Calculated properties

Q: What does r2SCAN+rVV10 give for Fm-3m TbAs(100) on P43212 Cu2S(101)?
A: The shortest distance across is 2.33 Å and the interface dipole is -0.556 eV.

Q: What does r2SCAN+rVV10 give for a film of silver(100) on potassium zinc fluoride (100)?
A: The shortest distance across is 2.55 Å and the interface dipole is -0.202 eV.

Task: estimate the r2SCAN+rVV10 result for a film of palladium silicide (101̄0) on Ba₃GeO(010).
Answer: shortest distance across 1.64 Å and interface dipole 2.48 eV

Q: What does r2SCAN+rVV10 give for a film of palladium(100) on scandium oxide (110)?
A: The shortest distance across is 2.08 Å and the interface dipole is 1.46 eV.

Task: estimate the r2SCAN+rVV10 result for Fm-3m VN(100) on Cm ScAl3N4(010) [wurtzite (11-20)].
Answer: shortest distance across 2.00 Å and interface dipole 0.414 eV

Q: What does r2SCAN+rVV10 give for P63/mmc Co(0001) on R-3m CdCN2(01-12)?
A: The shortest distance across is 1.99 Å and the interface dipole is 1.40 eV.

Q: What does r2SCAN+rVV10 give for a film of Ti₄O₅(100) on boron phosphate (100)?
A: The shortest distance across is 2.12 Å and the interface dipole is -3.34 eV.

Q: What does r2SCAN+rVV10 give for Cmcm Pd3Te2(010) on P-4m2 HgCdTe2(100) [zincblende (110)]?
A: The shortest distance across is 2.65 Å and the interface dipole is -0.0267 eV.

Task: estimate the r2SCAN+rVV10 result for R-3m Bi(01-12) on P6222 CrSi2(10-10).
Answer: shortest distance across 2.65 Å

Task: estimate the r2SCAN+rVV10 result for a film of barium telluride (100) on silver oxide (100).
Answer: shortest distance across 2.53 Å and interface dipole -0.165 eV

Task: estimate the r2SCAN+rVV10 result for a film of gold(110) on Ba₃P₄(110).
Answer: shortest distance across 2.35 Å and interface dipole 2.21 eV

Q: What does r2SCAN+rVV10 give for Fm-3m Au(100) on Fm-3m LuN(100)?
A: The shortest distance across is 2.26 Å and the interface dipole is 1.79 eV.

Q: What does r2SCAN+rVV10 give for a film of iridium monosilicide (010) on NbBO₄(100)?
A: The shortest distance across is 1.72 Å and the interface dipole is -0.0306 eV.

Q: What does r2SCAN+rVV10 give for a film of FeCo(110) on antimony selenide (100)?
A: The shortest distance across is 2.36 Å and the interface dipole is 0.240 eV.

Q: What does r2SCAN+rVV10 give for a film of vanadium(100) on calcium magnesium nitride (0001)?
A: The shortest distance across is 1.96 Å and the interface dipole is 2.54 eV.

Q: What does r2SCAN+rVV10 give for a film of vanadium(110) on lanthanum phosphide (100), coincidence cell 2?
A: The shortest distance across is 2.36 Å and the interface dipole is 1.72 eV.

Q: What does r2SCAN+rVV10 give for a film of gold(111) on calcium hexafluoroplatinate (011̄2)?
A: The shortest distance across is 2.58 Å and the interface dipole is -0.290 eV.

Task: estimate the r2SCAN+rVV10 result for a film of tantalum(110) on germanium monosulfide (100).
Answer: shortest distance across 2.40 Å and interface dipole -0.188 eV

Task: estimate the r2SCAN+rVV10 result for a film of titanium nitride (100) on ruthenium diantimonide (101).
Answer: shortest distance across 2.15 Å and interface dipole -1.85 eV

Q: What does r2SCAN+rVV10 give for a film of scandium monosilicide (001) on tellurium dioxide (100)?
A: The shortest distance across is 1.95 Å and the interface dipole is 0.134 eV.

Q: What does r2SCAN+rVV10 give for I4/mmm In(101) on R3m NiS(10-11)?
A: The shortest distance across is 2.58 Å.

Q: What does r2SCAN+rVV10 give for a film of platinum(111) on magnesium silicon nitride (100)?
A: The shortest distance across is 2.13 Å and the interface dipole is 1.54 eV.

Q: What does r2SCAN+rVV10 give for a film of Ti₃O(0001) on trigonal lanthanum oxide (0001)?
A: The shortest distance across is 2.03 Å and the interface dipole is 2.60 eV.

Q: What does r2SCAN+rVV10 give for a film of CuAl(112̄) on t-ZrO₂(100)?
A: The shortest distance across is 1.83 Å and the interface dipole is 1.88 eV.